DFT results

second transition state in the aqueous oxidation of the Ga-P bond of Ga(OH)2(H2O)-PH2 (a cluster model of GaP) by H2O2 with H3O⁺, 3 further explicit waters, etchant at 1 mol/L, its parts already together, multistep oxidation; at this point: Ga-O forms and 2 H transfers by B3LYP-D4/C-PCM → d(Ga–P) for the bond to the leaving group 2.610 Å, unsigned wavenumber of the imaginary mode 411 cm-1, r(Ga–O, forming) 2.093 Å, ∠(forming bond, bond to LG) 176 degrees